DFT results

1. Cu<sub>2</sub>(AsO<sub>4</sub>)Cl (space group P2<sub>1</sub>/m): r2SCAN vibrational free energy at 50 K 62 meV/atom, vibrational free energy at 100 K 60 meV/atom, vibrational free energy at 200 K 49 meV/atom, vibrational free energy at 298 K 29 meV/atom, vibrational free energy at 600 K -68 meV/atom, vibrational free energy at 1000 K -253 meV/atom
2. As<sub>2</sub>Te<sub>2</sub>S (space group P-1): r2SCAN+rVV10 vibrational free energy at 50 K 25 meV/atom, vibrational free energy at 100 K 18 meV/atom, vibrational free energy at 200 K -9 meV/atom, vibrational free energy at 298 K -47 meV/atom, vibrational free energy at 600 K -207 meV/atom, vibrational free energy at 1000 K -477 meV/atom
3. Ag2SnGeS4 (space group Pmn21): r2SCAN vibrational free energy at 50 K 30 meV/atom, vibrational free energy at 100 K 24 meV/atom, vibrational free energy at 200 K 0.0 meV/atom, vibrational free energy at 298 K -35 meV/atom, vibrational free energy at 600 K -183 meV/atom, vibrational free energy at 1000 K -438 meV/atom
4. V<sub>4</sub>S<sub>9</sub>Br<sub>4</sub> (space group P4/nmm): r2SCAN+rVV10 vibrational free energy at 50 K 43 meV/atom, vibrational free energy at 100 K 40 meV/atom, vibrational free energy at 200 K 24 meV/atom, vibrational free energy at 298 K -1 meV/atom, vibrational free energy at 600 K -119 meV/atom, vibrational free energy at 1000 K -334 meV/atom
5. PZT 20/80 (space group Cmm2): r2SCAN vibrational free energy at 50 K 56 meV/atom, vibrational free energy at 100 K 53 meV/atom, vibrational free energy at 200 K 39 meV/atom, vibrational free energy at 298 K 17 meV/atom, vibrational free energy at 600 K -88 meV/atom, vibrational free energy at 1000 K -283 meV/atom
6. ZnInMoO₄ (space group Imma, No. 74): r2SCAN+U vibrational free energy at 50 K 62 meV/atom, vibrational free energy at 100 K 61 meV/atom, vibrational free energy at 200 K 52 meV/atom, vibrational free energy at 298 K 35 meV/atom, vibrational free energy at 600 K -53 meV/atom, vibrational free energy at 1000 K -226 meV/atom
7. Na<sub>4</sub>VO<sub>4</sub>(OH) (space group Pnma): r2SCAN vibrational free energy at 50 K 80 meV/atom, vibrational free energy at 100 K 78 meV/atom, vibrational free energy at 200 K 66 meV/atom, vibrational free energy at 298 K 47 meV/atom, vibrational free energy at 600 K -49 meV/atom, vibrational free energy at 1000 K -230 meV/atom
8. Fe<sub>2</sub>CoGe (iron cobalt germanide) (space group F-43m): r2SCAN vibrational free energy at 50 K 39 meV/atom, vibrational free energy at 100 K 37 meV/atom, vibrational free energy at 200 K 23 meV/atom, vibrational free energy at 298 K 0.0 meV/atom, vibrational free energy at 600 K -115 meV/atom, vibrational free energy at 1000 K -325 meV/atom
9. C<sub>6</sub>H<sub>4</sub>HgN<sub>4</sub>S<sub>2</sub> (space group C2/c): r2SCAN+rVV10 vibrational free energy at 50 K 158 meV/atom, vibrational free energy at 100 K 156 meV/atom, vibrational free energy at 200 K 145 meV/atom, vibrational free energy at 298 K 129 meV/atom, vibrational free energy at 600 K 55 meV/atom, vibrational free energy at 1000 K -86 meV/atom
10. tin monosulfide (space group P2<sub>1</sub>2<sub>1</sub>2<sub>1</sub>): r2SCAN+rVV10 vibrational free energy at 50 K 27 meV/atom, vibrational free energy at 100 K 21 meV/atom, vibrational free energy at 200 K -3 meV/atom, vibrational free energy at 298 K -38 meV/atom, vibrational free energy at 600 K -187 meV/atom, vibrational free energy at 1000 K -446 meV/atom
11. Pt-Cu compound PtCu<sub>7</sub> (space group Fm-3m): r2SCAN vibrational free energy at 50 K 30 meV/atom, vibrational free energy at 100 K 27 meV/atom, vibrational free energy at 200 K 8 meV/atom, vibrational free energy at 298 K -21 meV/atom, vibrational free energy at 600 K -154 meV/atom, vibrational free energy at 1000 K -390 meV/atom
12. tin tungstate (space group P2<sub>1</sub>/c): r2SCAN vibrational free energy at 50 K 63 meV/atom, vibrational free energy at 100 K 60 meV/atom, vibrational free energy at 200 K 48 meV/atom, vibrational free energy at 298 K 27 meV/atom, vibrational free energy at 600 K -73 meV/atom, vibrational free energy at 1000 K -260 meV/atom
13. CuS<sub>2</sub>O<sub>7</sub> (space group P-1): r2SCAN vibrational free energy at 50 K 96 meV/atom, vibrational free energy at 100 K 94 meV/atom, vibrational free energy at 200 K 85 meV/atom, vibrational free energy at 298 K 70 meV/atom, vibrational free energy at 600 K -7 meV/atom, vibrational free energy at 1000 K -160 meV/atom
14. LuTiO3Cl (space group C2/m): r2SCAN vibrational free energy at 50 K 60 meV/atom, vibrational free energy at 100 K 58 meV/atom, vibrational free energy at 200 K 47 meV/atom, vibrational free energy at 298 K 28 meV/atom, vibrational free energy at 600 K -67 meV/atom, vibrational free energy at 1000 K -249 meV/atom
15. Nd<sub>3</sub>AgSiS<sub>7</sub> (space group P6<sub>3</sub>): r2SCAN vibrational free energy at 50 K 39 meV/atom, vibrational free energy at 100 K 35 meV/atom, vibrational free energy at 200 K 18 meV/atom, vibrational free energy at 298 K -8 meV/atom, vibrational free energy at 600 K -132 meV/atom, vibrational free energy at 1000 K -354 meV/atom
16. Y<sub>3</sub>CrO<sub>6</sub> (yttrium chromium oxide) (space group R-3): r2SCAN+U vibrational free energy at 50 K 64 meV/atom, vibrational free energy at 100 K 63 meV/atom, vibrational free energy at 200 K 55 meV/atom, vibrational free energy at 298 K 40 meV/atom, vibrational free energy at 600 K -44 meV/atom, vibrational free energy at 1000 K -211 meV/atom
17. Sc<sub>2</sub>Se<sub>2</sub>S (space group C2/m): r2SCAN vibrational free energy at 50 K 34 meV/atom, vibrational free energy at 100 K 31 meV/atom, vibrational free energy at 200 K 14 meV/atom, vibrational free energy at 298 K -13 meV/atom, vibrational free energy at 600 K -139 meV/atom, vibrational free energy at 1000 K -365 meV/atom
18. Mo-Ni compound MoNi<sub>4</sub> (space group I4/m): r2SCAN vibrational free energy at 50 K 37 meV/atom, vibrational free energy at 100 K 35 meV/atom, vibrational free energy at 200 K 22 meV/atom, vibrational free energy at 298 K -2 meV/atom, vibrational free energy at 600 K -117 meV/atom, vibrational free energy at 1000 K -329 meV/atom
19. U<sub>2</sub>SiO<sub>8</sub>·2H<sub>2</sub>O (space group Fddd): r2SCAN vibrational free energy at 50 K 128 meV/atom, vibrational free energy at 100 K 126 meV/atom, vibrational free energy at 200 K 116 meV/atom, vibrational free energy at 298 K 100 meV/atom, vibrational free energy at 600 K 21 meV/atom, vibrational free energy at 1000 K -132 meV/atom
20. platinum diphosphide (space group Pnnm): r2SCAN vibrational free energy at 50 K 56 meV/atom, vibrational free energy at 100 K 54 meV/atom, vibrational free energy at 200 K 45 meV/atom, vibrational free energy at 298 K 27 meV/atom, vibrational free energy at 600 K -66 meV/atom, vibrational free energy at 1000 K -247 meV/atom
21. B2 WMo (space group Pm-3m): r2SCAN vibrational free energy at 50 K 34 meV/atom, vibrational free energy at 100 K 31 meV/atom, vibrational free energy at 200 K 16 meV/atom, vibrational free energy at 298 K -11 meV/atom, vibrational free energy at 600 K -134 meV/atom, vibrational free energy at 1000 K -356 meV/atom
22. Ag<sub>2</sub>MgMnO<sub>4</sub> (silver magnesium manganese oxide) (space group P2/m): r2SCAN+U vibrational free energy at 50 K 65 meV/atom, vibrational free energy at 100 K 63 meV/atom, vibrational free energy at 200 K 53 meV/atom, vibrational free energy at 298 K 36 meV/atom, vibrational free energy at 600 K -52 meV/atom, vibrational free energy at 1000 K -225 meV/atom
23. Al<sub>5</sub>O<sub>8</sub> (aluminum oxide) (space group P6<sub>3</sub>mc): r2SCAN vibrational free energy at 50 K 87 meV/atom, vibrational free energy at 100 K 86 meV/atom, vibrational free energy at 200 K 82 meV/atom, vibrational free energy at 298 K 73 meV/atom, vibrational free energy at 600 K 13 meV/atom, vibrational free energy at 1000 K -121 meV/atom
24. sulvanite copper niobium sulfide (space group P-43m): r2SCAN vibrational free energy at 50 K 39 meV/atom, vibrational free energy at 100 K 35 meV/atom, vibrational free energy at 200 K 19 meV/atom, vibrational free energy at 298 K -8 meV/atom, vibrational free energy at 600 K -130 meV/atom, vibrational free energy at 1000 K -352 meV/atom
25. Y<sub>2</sub>CF<sub>2</sub> (space group P-3m1): r2SCAN vibrational free energy at 50 K 50 meV/atom, vibrational free energy at 100 K 49 meV/atom, vibrational free energy at 200 K 38 meV/atom, vibrational free energy at 298 K 18 meV/atom, vibrational free energy at 600 K -81 meV/atom, vibrational free energy at 1000 K -271 meV/atom
26. BaCoO<sub>2</sub> (barium cobalt oxide) (space group P3<sub>1</sub>21): r2SCAN+U vibrational free energy at 50 K 45 meV/atom, vibrational free energy at 100 K 42 meV/atom, vibrational free energy at 200 K 26 meV/atom, vibrational free energy at 298 K 1 meV/atom, vibrational free energy at 600 K -116 meV/atom, vibrational free energy at 1000 K -329 meV/atom
27. YRh<sub>3</sub>B<sub>2</sub> (yttrium rhodium boride) (space group P6/mmm): r2SCAN vibrational free energy at 50 K 46 meV/atom, vibrational free energy at 100 K 43 meV/atom, vibrational free energy at 200 K 28 meV/atom, vibrational free energy at 298 K 3 meV/atom, vibrational free energy at 600 K -111 meV/atom, vibrational free energy at 1000 K -321 meV/atom
28. SrLa<sub>2</sub>Ta<sub>2</sub>N<sub>6</sub> (strontium lanthanum tantalum nitride) (space group I4/mmm): r2SCAN vibrational free energy at 50 K 57 meV/atom, vibrational free energy at 100 K 55 meV/atom, vibrational free energy at 200 K 42 meV/atom, vibrational free energy at 298 K 21 meV/atom, vibrational free energy at 600 K -82 meV/atom, vibrational free energy at 1000 K -275 meV/atom
29. MgZnSe2 (space group P-4m2): r2SCAN+rVV10 vibrational free energy at 50 K 32 meV/atom, vibrational free energy at 100 K 27 meV/atom, vibrational free energy at 200 K 7 meV/atom, vibrational free energy at 298 K -23 meV/atom, vibrational free energy at 600 K -159 meV/atom, vibrational free energy at 1000 K -399 meV/atom
30. ErFe2B2 (space group I4/mmm): r2SCAN vibrational free energy at 50 K 58 meV/atom, vibrational free energy at 100 K 56 meV/atom, vibrational free energy at 200 K 46 meV/atom, vibrational free energy at 298 K 27 meV/atom, vibrational free energy at 600 K -67 meV/atom, vibrational free energy at 1000 K -248 meV/atom
31. LaRhP (lanthanum rhodium phosphide) (space group I4<sub>1</sub>md): r2SCAN vibrational free energy at 50 K 29 meV/atom, vibrational free energy at 100 K 24 meV/atom, vibrational free energy at 200 K 2 meV/atom, vibrational free energy at 298 K -30 meV/atom, vibrational free energy at 600 K -173 meV/atom, vibrational free energy at 1000 K -422 meV/atom
32. CrFeP (chromium iron phosphide) (space group Pnma): r2SCAN vibrational free energy at 50 K 55 meV/atom, vibrational free energy at 100 K 54 meV/atom, vibrational free energy at 200 K 46 meV/atom, vibrational free energy at 298 K 29 meV/atom, vibrational free energy at 600 K -61 meV/atom, vibrational free energy at 1000 K -237 meV/atom